Simulation summary

Q: What does r2SCAN+rVV10//rev-vdW-DF2 give for Si-terminated tetragonal MoSi$_{2}$(112) with an adlayer of H atoms (lateral cell area: 1.24 nm²) (remark: not checked against measurements; the surface itself rearranges; at best metastable in rev-vdW-DF2; may be far too high, as forms that rebuild the surface were set aside)?
A: The mean formation energy per adsorbate (23.4 per nm², against H2(g)) is -0.02 eV.

Task: estimate the r2SCAN+rVV10//rev-vdW-DF2 result for an adlayer of atomic Al on Al/Rh-terminated RhAl(110) (1.01 nm² cell) (remark: not checked against measurements; lies above a mixture of thinner and denser layers in rev-vdW-DF2).
Answer: mean formation energy per adsorbate (5.9 per nm², against Al(s)) -0.38 eV, mean formation energy per adsorbate (7.9 per nm², against Al(s)) -0.41 eV and mean formation energy per adsorbate (9.9 per nm², against Al(s)) -0.41 eV

Task: estimate the RPBE//rev-vdW-DF2 result for C5H4Et adsorbed on Ni(111) (lateral cell area: 0.85 nm²) (remark: not checked against measurements; a forced packing, past saturation).
Answer: mean formation energy per adsorbate (4.7 per nm², against CH4(g) and H2(g)) 9.40 eV

Q: What does RPBE//rev-vdW-DF2 give for an adlayer of NiCp on Ni-terminated δ-Ni2Si(100) (axes b < a < c) (lateral cell area: 1.05 nm²) (remark: not checked against measurements)?
A: The mean formation energy per adsorbate (1.0 per nm², against Ni(s), CH4(g) and H2(g)) is 5.76 eV, the mean formation energy per adsorbate (1.9 per nm², against Ni(s), CH4(g) and H2(g)) is 5.84 eV and the mean formation energy per adsorbate (3.8 per nm², against Ni(s), CH4(g) and H2(g)) is 6.78 eV.

Q: What does RPBE//rev-vdW-DF2 give for an adlayer of NiCp on Ni/Si-terminated NiSi(010) (axes b < a < c) (lateral cell area: 1.16 nm²) (remark: not checked against measurements)?
A: The mean formation energy per adsorbate (0.9 per nm², against Ni(s), CH4(g) and H2(g)) is 5.57 eV, the mean formation energy per adsorbate (1.7 per nm², against Ni(s), CH4(g) and H2(g)) is 5.66 eV and the mean formation energy per adsorbate (2.6 per nm², against Ni(s), CH4(g) and H2(g)) is 5.76 eV.

Q: What does rev-vdW-DF2 give for Rh(211) slab with an Al(CH$_{3}$) adsorbate layer (lateral cell area: 1.07 nm²) (remark: not checked against measurements)?
A: The mean formation energy per adsorbate (0.9 per nm², against Al(s), CH4(g) and H2(g)) is -2.00 eV, the mean formation energy per adsorbate (3.7 per nm², against Al(s), CH4(g) and H2(g)) is -1.97 eV, the mean formation energy per adsorbate (5.6 per nm², against Al(s), CH4(g) and H2(g)) is -1.74 eV, the mean formation energy per adsorbate (7.5 per nm², against Al(s), CH4(g) and H2(g)) is -1.60 eV, the mean formation energy per adsorbate (8.4 per nm², against Al(s), CH4(g) and H2(g)) is -1.55 eV and the mean formation energy per adsorbate (9.4 per nm², against Al(s), CH4(g) and H2(g)) is -1.45 eV.

Task: estimate the RPBE//rev-vdW-DF2 result for an adlayer of atomic N on Al-terminated D023-ZrAl3(110) (1.47 nm² cell) (remark: not checked against measurements).
Answer: mean formation energy per adsorbate (0.7 per nm², against N2(g)) -0.92 eV and mean formation energy per adsorbate (2.0 per nm², against N2(g)) -0.82 eV

Q: What does rev-vdW-DF2 give for I-covered Ti$_{5}$Si$_{3}$(0001) surface with Si/Ti termination (atomic I adlayer) (lateral cell area: 1.44 nm²) (remark: not checked against measurements; the program warned about an electronic state)?
A: The mean formation energy per adsorbate (0.7 per nm², against I2(g)) is -2.96 eV, the mean formation energy per adsorbate (1.4 per nm², against I2(g)) is -2.97 eV, the mean formation energy per adsorbate (3.5 per nm², against I2(g)) is -2.27 eV, the mean formation energy per adsorbate (5.6 per nm², against I2(g)) is -1.82 eV and the mean formation energy per adsorbate (6.9 per nm², against I2(g)) is -1.59 eV.

Task: estimate the optB88-vdW//rev-vdW-DF2 result for an adlayer of TiCp on Al-terminated γ-TiAl(110) (lateral cell area: 1.83 nm²) (remark: not checked against measurements; the program warned about an electronic state).
Answer: mean formation energy per adsorbate (4.4 per nm², against Ti(s), CH4(g) and H2(g)) 4.27 eV

Q: What does RPBE//rev-vdW-DF2 give for an adlayer of CH3O on Hf/N-terminated HfN(100) (1.03 nm² cell) (remark: not checked against measurements; the surface itself rearranges; lies above a mixture of thinner and denser layers in rev-vdW-DF2; the program warned about an electronic state)?
A: The mean formation energy per adsorbate (10.7 per nm², against CH4(g), H2O(g) and H2(g)) is 0.49 eV.

Task: estimate the RPBE//rev-vdW-DF2 result for an acetylacetonate (acac) adlayer on Al/Ir-terminated IrAl(110) (1.02 nm² cell, acac: acetylacetonate) (remark: not checked against measurements).
Answer: mean formation energy per adsorbate (1.0 per nm², against CH4(g), H2O(g) and H2(g)) 6.31 eV, mean formation energy per adsorbate (2.0 per nm², against CH4(g), H2O(g) and H2(g)) 6.47 eV and mean formation energy per adsorbate (4.9 per nm², against CH4(g), H2O(g) and H2(g)) 7.45 eV

Task: estimate the r2SCAN+rVV10//rev-vdW-DF2 result for an adlayer of CH3C on N-terminated ε-TaN(10-11) (1.12 nm² cell) (remark: not checked against measurements).
Answer: mean formation energy per adsorbate (0.9 per nm², against CH4(g) and H2(g)) 0.91 eV, mean formation energy per adsorbate (3.6 per nm², against CH4(g) and H2(g)) 0.94 eV, mean formation energy per adsorbate (5.4 per nm², against CH4(g) and H2(g)) 1.65 eV, mean formation energy per adsorbate (6.3 per nm², against CH4(g) and H2(g)) 1.90 eV and mean formation energy per adsorbate (7.1 per nm², against CH4(g) and H2(g)) 2.07 eV

Task: estimate the rev-vdW-DF2 result for an adlayer of atomic Cl on Sc/Si-terminated ScSi(010) (axes c < a < b) (1.16 nm² cell) (remark: not checked against measurements; the surface itself rearranges; the program warned about an electronic state).
Answer: mean formation energy per adsorbate (8.6 per nm², against Cl2(g)) -2.78 eV and mean formation energy per adsorbate (10.3 per nm², against Cl2(g)) -2.55 eV

Task: estimate the rev-vdW-DF2 result for Ru(10$\bar{1}$5) slab with a CHC adsorbate layer (lateral cell area: 1.35 nm²) (remark: the surface itself rearranges).
Answer: mean formation energy per adsorbate (11.1 per nm², against CH4(g) and H2(g)) 2.49 eV

Q: What does optB88-vdW//rev-vdW-DF2 give for an adlayer of C2H5 on Ir(111) (1.03 nm² cell)?
A: The mean formation energy per adsorbate (6.8 per nm², against CH4(g) and H2(g)) is 1.07 eV, the mean formation energy per adsorbate (7.8 per nm², against CH4(g) and H2(g)) is 1.28 eV and the mean formation energy per adsorbate (8.7 per nm², against CH4(g) and H2(g)) is 1.58 eV.

Q: What does r2SCAN+rVV10//rev-vdW-DF2 give for an adlayer of OH on Al-terminated Al3Ta(110) (1.4 nm² cell) (remark: not checked against measurements)?
A: The mean formation energy per adsorbate (0.7 per nm², against H2O(g) and H2(g)) is -1.54 eV, the mean formation energy per adsorbate (2.2 per nm², against H2O(g) and H2(g)) is -1.58 eV and the mean formation energy per adsorbate (4.3 per nm², against H2O(g) and H2(g)) is -1.54 eV.